crystal & case & theory & remark & energy of the molecule beside the bond before it reacts (relative to the free gas and the empty glass) [eV] \\
\hline
amorphous SiO2 & reaction Si-O + HF → Si-F + H-O of one molecule with one Si-O bond, at one 1.63 Å bond picked as typical, with the attacked Si bonded to 4 O, and the leaving O to 2 Si at an angle of 126° to the bond & r2SCAN+rVV10 & not checked against measurements; a learned potential made the glass & -0.48 \\
Si$_3$N$_4$ (amorphous) & reaction Si-N + NH3 → Si-NH2 + H-N of one molecule with one Si-N bond, one bond selected for low E$_{TS}$, r = 1.8 Å, CN(attacked Si) = 4 N, CN(leaving N) = 3 Si, θ(Si–N–Si) = 114° and 115° relative to the bond & PBE0-D3(BJ) on r2SCAN+rVV10 geometries & not checked against measurements; a learned potential made the glass; other bonds change too & -0.92 \\
Hf$_2$Si$_2$O$_5$N$_2$ (amorphous) & reaction Hf-N + NH3 → Hf-NH2 + H-N of one molecule with one Hf-N bond, a single typical 2.33 Å bond between the attacked Hf (bound to 6 O, 1 N) and the leaving N (bound to 1 Si, 3 Hf, angles to the bond 90°, 101°, 114°) & r2SCAN+rVV10 & not checked against measurements; a learned potential made the glass; other bonds change too; the search is unsure in glasses with a metal; includes a lasting rearrangement of the glass & 0.49 \\
amorphous Si$_{46}$N$_{32}$C$_{26}$H$_{28}$ (SiCN:H, [H] = 21 at.%) & reaction Si-N + HF → Si-F + H-N of one molecule with one Si-N bond, cleavage of one typical 1.79 Å bond between the attacked Si (bonded to 3 N, 1 C) and N (bonded to 3 Si, at 116° and 120° to the cleaved bond) & PBE0-D3(BJ) on r2SCAN+rVV10 geometries & not checked against measurements; the glass is a bond-switching model; this glass's gap and easiest reactions may be those of defects & -0.63 \\
B/P co-doped amorphous silica (3 B and 2 P per 14 Si, Si$_{28}$B$_6$P$_4$O$_{75}$ supercell) & reaction Si-O + H2 → Si-H + H-O of one molecule with one Si-O bond, local geometry of one site picked for a low-energy final state: 1.62 Å bond from the attacked Si (4 O ligands) to the leaving O (bound to 1 B and 1 Si, 121° apart) & r2SCAN+rVV10 & not checked against measurements; the glass is a bond-switching model; other bonds change too; includes a lasting rearrangement of the glass & 0.07 \\
amorphous Si$_{36}$N$_{22}$C$_{28}$H$_{54}$ (SiCN:H, [H] = 39 at.%) & reaction Si-N + H2S → Si-SH + H-N of one molecule with one Si-N bond, at a representative 1.81 Å Si–N bond, attacked Si coordinated by 1 H, 1 N and 2 C, leaving N by 3 Si at 109° and 123° to the bond & rev-vdW-DF2 on r2SCAN+rVV10 geometries & not checked against measurements; the glass is a bond-switching model; includes a lasting rearrangement of the glass & 0.03 \\
a-SiOₓ (x = 1.5, Si$_{44}$O$_{66}$ model) & reaction Si-O + H2O → Si-OH + H-O of one molecule with one Si-O bond, a single typical 1.63 Å bond between the attacked Si (bound to 4 O) and the leaving O (bound to 2 Si, bond angle 156°) & PBE0-D3(BJ) on r2SCAN+rVV10 geometries & not checked against measurements; the glass is a bond-switching model & -0.36 \\
amorphous SiOCN with 11% H (modelled as Si40O40N18C10H14) & reaction Si-O + H2 → Si-H + H-O of one molecule with one Si-O bond, at one 1.62 Å bond picked as typical, with the attacked Si bonded to 3 O and 1 N, and the leaving O to 2 Si at an angle of 120° to the bond & r2SCAN on r2SCAN+rVV10 geometries & not checked against measurements; the glass is a bond-switching model & -0.01 \\
GeO$_2$ (amorphous) & reaction Ge-O + H2 → Ge-H + H-O of one molecule with one Ge-O bond, at one 1.77 Å bond selected for low transition-state and product energies, attacked Ge coordinated by 4 O, leaving O by 2 Ge, Ge–O–Ge angle 114° & r2SCAN+rVV10 & not checked against measurements; a learned potential made the glass & 0.17 \\
amorphous SiO$_2$ (OH/Si = 1/6, modeled as Si$_{36}$O$_{75}$H$_6$) & reaction Si-OH + H2 → Si-H + H2O of one molecule with one Si-OH bond, single typical site, bond length 1.62 Å, target Si coordination: 4 O, leaving O coordination: 1 H and 1 Si, angle to the bond at O: 116° & r2SCAN on r2SCAN+rVV10 geometries & not checked against measurements; the glass is a bond-switching model & 0.22 \\
a-SiOₓ (x = 1.75, Si$_{40}$O$_{70}$ model) & reaction Si-O + NH3 → Si-NH2 + H-O of one molecule with one Si-O bond, one representative reaction site, 1.63 Å bond, target Si linked to 3 O and 1 Si, leaving-group O linked to 2 Si at 147° to that bond & rev-vdW-DF2 on r2SCAN+rVV10 geometries & not checked against measurements; the glass is a bond-switching model; other bonds change too & 0.02 \\
phosphorus-doped oxide (PSG) with 1 P per 8 Si (Si$_{32}$P$_4$O$_{74}$ cell) & reaction P-O + NH3 → P-NH2 + H-O of one molecule with one P-O bond, attack on the P of one PO4 unit, at a 1.58 Å bond selected for a low-lying product, leaving O shared by 1 P and 1 Si at an angle of 147° & r2SCAN on r2SCAN+rVV10 geometries & not checked against measurements; the glass is a bond-switching model; other bonds change too & -0.27 \\